Calculated properties

When Co4HfZrSi4 (space group Cmmm) (under biaxial strain of +3% in the (001) plane, other dimensions fixed) is calculated with PBE, the density of states within about 0.2 eV of the Fermi level is 0.541 states/eV per atom.
When Ti2ZrMoC4 (space group C2/m) (-0.5% biaxial strain in the (001) plane) is calculated with LDA, the density of states within about 0.2 eV of the Fermi level is 0.329 states/eV per atom, the energy relative to the unstrained cell is 1.057 meV/atom and the mean in-plane stress, positive in tension is -3.296 GPa.
When Au (space group I4/mmm) is calculated with AM05, the density of states within about 0.2 eV of the Fermi level is 0.282 states/eV per atom and the mean Fermi velocity is 13.79 10⁵ m/s.
We ran revPBE on NaLiFe2P2 (space group P4mm) and found that its density of states within about 0.2 eV of the Fermi level is 0.449 states/eV per atom.
We ran PBEsol on RuPt2NiGe4 (space group Pm) (-4.5% uniaxial deformation along [010], cell otherwise fixed) and found that its density of states within about 0.2 eV of the Fermi level is 0.438 states/eV per atom, its energy relative to the unstrained cell is 18.49 meV/atom and its uniaxial stress, positive in tension is -8.515 GPa.
We ran r2SCAN on zeta′-Au5Sn (under biaxial strain of +1.6% in the (10-10) plane) and found that its density of states within about 0.2 eV of the Fermi level is 0.260 states/eV per atom and its mean in-plane stress, positive in tension is 1.689 GPa.
When CsCl-type MgSc (-1% uniaxial strain parallel to [110]) is calculated with LDA, the density of states within about 0.2 eV of the Fermi level is 1.266 states/eV per atom, the mean Fermi velocity is 2.834 10⁵ m/s, the energy relative to the unstrained cell is 0.283 meV/atom and the uniaxial stress, positive in tension is -0.553 GPa.
We ran LDA on TaRuIrCo (space group Pmmm) (+0.8% uniaxial strain parallel to [100]) and found that its density of states within about 0.2 eV of the Fermi level is 0.832 states/eV per atom, its mean Fermi velocity is 4.086 10⁵ m/s, its energy relative to the unstrained cell is 0.659 meV/atom and its uniaxial stress, positive in tension is 2.050 GPa.
When VNb2TaC4 (space group R3m) (+1% uniaxial strain parallel to [0001]) is calculated with PBE, the density of states within about 0.2 eV of the Fermi level is 0.408 states/eV per atom, the energy relative to the unstrained cell is 1.402 meV/atom and the uniaxial stress, positive in tension is 4.357 GPa.
When Sr2CoWS6 (space group Fm-3m) is calculated with PBE (remark: doubtful), the density of states within about 0.2 eV of the Fermi level is 0.464 states/eV per atom and the spin polarisation near the Fermi level is -8.18 %.
We ran LDA on CrTiN2 (space group R-3m) and found that its density of states within about 0.2 eV of the Fermi level is 0.483 states/eV per atom, its mean Fermi velocity is 3.725 10⁵ m/s, its spin polarisation near the Fermi level is 4.94 % and its largest spin moment on one atom is 2.000 μB.
We ran r2SCAN on Sc3W3As2 (space group Amm2) (at 2 GPa) and found that its density of states within about 0.2 eV of the Fermi level is 0.754 states/eV per atom.
When Co2Pd (space group P-3m1) (-3% biaxial strain in the (0001) plane, other dimensions held) is calculated with LDA (VWN), the density of states within about 0.2 eV of the Fermi level is 0.807 states/eV per atom, the mean Fermi velocity is 4.025 10⁵ m/s, the spin polarisation near the Fermi level is -51.42 % and the largest spin moment on one atom is 1.710 μB.
When titanium monoboride (space group Pnma) is calculated with WC, the density of states within about 0.2 eV of the Fermi level is 0.493 states/eV per atom.
When dimanganese antimonide (space group P4/nmm) (non-spin-polarized) is calculated with WC, the density of states within about 0.2 eV of the Fermi level is 1.387 states/eV per atom.
We ran MS2 on PtAu (space group P-6m2) (-0.5% uniaxial strain parallel to [0001]) and found that its density of states within about 0.2 eV of the Fermi level is 0.520 states/eV per atom, its mean Fermi velocity is 7.116 10⁵ m/s, its energy relative to the unstrained cell is 0.214 meV/atom and its uniaxial stress, positive in tension is -1.119 GPa.